First-principles data

Task: estimate the RPBE-D3//r2SCAN+rVV10 result for N2O on the Si0.5Ge0.5(100) surface bearing OH on Si and H on Ge of every dimer in the alternate-side configuration (adsorbed without dissociation, 0.82/nm²) (remark: not checked against measurements; one random arrangement of the alloy; at best metastable, as a reacted form is lower in r2SCAN+rVV10).
Answer: E_ad (negative values indicate attraction to the surface) -0.22 eV

Task: estimate the ωB97M-V//r2SCAN+rVV10 result for SiH2Cl2 on clean Si(100)-p(2×2) with buckled dimers (adsorbed without dissociation, 0.85/nm²) (remark: the same calculation in r2SCAN+rVV10 missed its lab check; at best metastable, as a reacted form is lower in r2SCAN+rVV10).
Answer: E_ad (negative values indicate attraction to the surface) -0.61 eV

Task: estimate the rev-vdW-DF2 result for MeNH2 adsorbed on Ru(0001), with a quarter layer of O in hcp hollows (2×2) (coverage 0.99 per nm², intact) (remark: not checked against measurements).
Answer: E_ad (negative values indicate attraction to the surface) -1.62 eV

Q: What does r2SCAN+rVV10//rev-vdW-DF2 give for c-C(CH2CH3)CH2CH2CH2CH2CH/Mo(111) (remark: the same calculation in rev-vdW-DF2 missed its lab check)?
A: The adsorption energy, with more negative values meaning stronger binding is -1.79 eV and the formation energy w.r.t. CH4(g) + H2(g) is 5.39 eV.

Task: estimate the rev-vdW-DF2//r2SCAN+rVV10 result for RuCp2 adsorbed on bare β-Si3N4(0001) (adsorbed without dissociation, 0.67/nm²) (remark: not checked against measurements; partly dissociated, with a bond stretched by over 18%; the surface is metastable, as it has a lower form).
Answer: E_ad (negative values indicate attraction to the surface) -2.41 eV

Task: estimate the RPBE result for Si2H6 on the bare tungsten (110) surface (adsorbed without dissociation, 0.88/nm²) (remark: the same calculation in r2SCAN+rVV10 missed its lab check; partly dissociated, with a bond stretched by over 18%; at best metastable, as a reacted form is lower in r2SCAN+rVV10).
Answer: E_ad (negative values indicate attraction to the surface) -3.84 eV

Q: What does RPA+rSE@PBEsol//r2SCAN+rVV10 give for TiCl4 bound to hydroxylated monoclinic HfO2(001), areal density of bridging OH 7.6/nm² (adsorbed without dissociation, 0.95/nm²) (remark: not checked against measurements)?
A: The E_ad (negative values indicate attraction to the surface) is -2.36 eV.

Task: estimate the RPA+rSE@PBEsol//r2SCAN+rVV10 result for InMe3 adsorbed on amorphous SiO2 with 4.1 OH per nm² (adsorbed without dissociation, 0.69/nm²) (remark: not checked against measurements; one small patch, and a learned potential made the glass; the surface is metastable, as it has a lower form).
Answer: E_ad (negative values indicate attraction to the surface) -0.76 eV

Task: estimate the RPBE-D3//r2SCAN+rVV10 result for SiHCl3 on the bare (101) surface of anatase TiO2 (adsorbed without dissociation, 0.86/nm²) (remark: not checked against measurements; at best metastable, as a reacted form is lower in r2SCAN+rVV10).
Answer: E_ad (negative values indicate attraction to the surface) -0.57 eV

Task: estimate the r2SCAN+rVV10 result for WF6 on clean Cu2O(111) (adsorbed without dissociation, 0.81/nm²) (remark: not checked against measurements).
Answer: E_ad (negative values indicate attraction to the surface) -1.40 eV

Task: estimate the rev-vdW-DF2 result for H2 adsorbed on the Al/Co termination of CoAl(110) (remark: this method missed its lab check; some starts fell apart, so it may be short-lived).
Answer: adsorption energy, with more negative values meaning stronger binding -0.04 eV

Q: What does HSE06-D3//r2SCAN+rVV10 give for AlHMe2 adsorbed on hydroxylated monoclinic ZrO2(-111), with 4.5 bridging OH per nm² (adsorbed without dissociation, 0.75/nm²) (remark: not checked against measurements; counts from the monomer, though the vapour can be largely dimers; a bond of the surface opens)?
A: The E_ad (negative values indicate attraction to the surface) is -2.93 eV.

Task: estimate the ωB97M-V//r2SCAN+rVV10 result for TiCl4 on the bare (11-20) face of 4H-SiC (adsorbed without dissociation, 0.93/nm²) (remark: the same calculation in r2SCAN+rVV10 missed its lab check).
Answer: E_ad (negative values indicate attraction to the surface) -3.16 eV

Task: estimate the r2SCAN+rVV10//rev-vdW-DF2 result for Al(N(CH3)2)I2 adsorbed on Al/Sc-terminated Al3Sc(111) (remark: the same calculation in rev-vdW-DF2 missed its lab check).
Answer: adsorption energy, with more negative values meaning stronger binding -2.40 eV and E_f [Al(s)/CH4(g)/NH3(g)/HI(g)/H2(g) references] -2.57 eV

Task: estimate the r2SCAN+rVV10 result for SbMe3 adsorbed on bare Cu(111) (adsorbed without dissociation, 1.14/nm²) (remark: this method missed its lab check).
Answer: E_ad (negative values indicate attraction to the surface) -1.54 eV

Task: estimate the ωB97M-V//r2SCAN+rVV10 result for SiH4 adsorbed on a free monolayer of MoS2 (coverage 0.72 per nm², intact) (remark: not checked against measurements).
Answer: E_ad (negative values indicate attraction to the surface) -0.23 eV